Computed values

SCAN predicts that a sheet of GeSb2Se4 (remark: doubtful) has an ionization potential (IP) of 5.9 eV.